Simulation summary

We ran ωB97M-V//r2SCAN+rVV10 on MoO2Cl2 adsorbed on a full inhibitor layer of (dimethylamino)trimethylsilane (bound by SiMe3(NMe2) + H* → SiC3H9* + C2H7N; 2.8 per nm²) on amorphous SiO2 surface bearing 4.1 OH groups per nm² (slab cell with a surface area of 1.45 nm²) (remark: not checked against measurements; one patch of a glass that a learned potential made; the slab has a lower form) and found that its E_ads of the molecule (negative = bound) is -0.48 eV.

When the point defect Mg(Ge) in zinc-blende Ge0.5Si0.5 in #216 (1×10²⁰ neutral defects per cm³, each with 2 unpaired electrons, host modeled as ordered) is calculated with r2SCAN + T-matrix and Boltzmann transport (remark: this method missed its lab check; leaves out scattering by the defect's spin or reorientation; the change in the bonds probably reaches beyond the atoms calculated; rough, as its electronic state depends on the k-points; the real, disordered material conducts heat much less well; sensitive to a small gap between the defect's levels), the lattice contribution to thermal conductivity at room temperature including boundary scattering with L_b = 20 nm is 7.49 W m⁻¹ K⁻¹, the lattice contribution to thermal conductivity at room temperature including boundary scattering with L_b = 100 nm is 14.7 W m⁻¹ K⁻¹ and the lattice contribution to thermal conductivity at room temperature including boundary scattering with L_b = 1000 nm is 25.4 W m⁻¹ K⁻¹.